DFT results

hybrid DFT (HSE06) gives CaHf2O5 [P212121] (no spin) a calculated band gap of 5.56 eV. hybrid DFT (HSE06) predicts that Co2TeO6 [No. 136] has a calculated band gap of 2.92 eV. DFT (r2SCAN) predicts that LiGa2Ge2 [No. 156] has a net magnetic moment of 0.00 μB per atom. DFT-PBEsol gives Mg2Nb2Ag5In [No. 99] a shear modulus of 32 GPa and a Young's modulus of 86 GPa. hybrid DFT (HSE06) gives Ca3Lu2Ta2Mo3O20 [No. 15] a volume of 12.6 Å³ per atom. DFT (r2SCAN) predicts that HfMo2N4 [Pnnm] has a net magnetic moment of 0.00 μB per atom. DFT (r2SCAN) predicts that Co4PtGa5 [No. 83] has a net magnetic moment of 0.00 μB per atom. DFT (r2SCAN) predicts that PdGe2O6 [No. 136] has a shear modulus of 121 GPa and a Young's modulus of 312 GPa. DFT (r2SCAN) gives the (112) surface plane of CoCu2Ga2 [No. 139] a work function of 4.59 eV. DFT (r2SCAN) predicts that Na2AgAuSe2 [No. 12] has a shear modulus of 7 GPa and a Young's modulus of 19 GPa. r²SCAN, Reuss's bound at 300 K predicts that PaC2 [I4/mmm] has a Reuss bulk modulus at 300 K by r2SCAN of 175.5 GPa. DFT (r2SCAN) predicts that TmYO2(O2) [Cm] has a shear modulus of 62 GPa and a Young's modulus of 165 GPa. r²SCAN+rVV10 predicts that WMoSe4 [P-6m2] has a shear modulus of 36 GPa and a Young's modulus of 88 GPa. AMSET without the carriers' screening of phonons (r²SCAN's bands fitted to HSE06's, with spin-orbit coupling) gives stannite-type Cu2HgSiTe4 (temperature: 600, bands: hse06, carriers: electrons, doping: 19) a share of polar phonons in the pure crystal's scattering of electrons at 600 K of 85 %, a rate at which polar phonons scatter electrons in the pure crystal at 600 K of 34.1 per ps, a conductivity with 10¹⁹ electrons per cm³ at 600 K by AMSET of 295 S/cm and a Seebeck coefficient with 10¹⁹ electrons per cm³ at 600 K by AMSET of -257 μV/K. hybrid DFT (HSE06) gives Ba3Tb4O9 [No. 155] (remark: 4f levels left out) a calculated least direct gap of 4.69 eV. DFT (r2SCAN) predicts that LiAg4Au4 [No. 139] has a formation energy of -0.18 eV per atom. DFT (r2SCAN) predicts that Th2SiH2S [No. 187] has a bulk modulus of 101 GPa. Boltzmann equation in PET-MAD, on a structure that the potential relaxed and DFT didn't predicts that In4Ga3N7 [No. 144] (temperature: 300) has a mean lattice thermal conductivity at 300 K by the Boltzmann equation in a learned potential of 25.99 W/(m K), a lattice thermal conductivity in its best direction at 300 K by the Boltzmann equation in a learned potential of 32.07 W/(m K), a lattice thermal conductivity in its worst direction at 300 K by the Boltzmann equation in a learned potential of 22.95 W/(m K), a ratio of the best direction's lattice thermal conductivity to the worst's at 300 K by the Boltzmann equation in a learned potential of 1.40, a mean lattice thermal conductivity with one isotope of each element at 300 K by the Boltzmann equation in a learned potential of 26.40 W/(m K) and a mean width of the phonons, as a share of their frequency, at 300 K by the Boltzmann equation in a learned potential of 0.29 %. perturbation theory (r²SCAN) predicts that MgSb2Te4 [No. 166] has an electronic permittivity, as AMSET was given it of 20.0. DFT (r2SCAN) predicts that Hf2TiTaAl3 [No. 183] has a net magnetic moment of 0.00 μB per atom. DFT-PBEsol predicts that Y5Bi4S [No. 166] has a shear modulus of 36 GPa and a Young's modulus of 91 GPa. DFT (r2SCAN) predicts that the (101) surface plane of Cs4VSe4 [No. 114] has a surface energy of 0.14 J/m². DFT (r2SCAN) gives the (001) surface plane of KLa2Mn2O7 [No. 139] a surface energy of 0.57 J/m². DFT-PBEsol gives the (111) surface plane of Ba2HfNbO6 [No. 225] a surface energy of 1.64 J/m².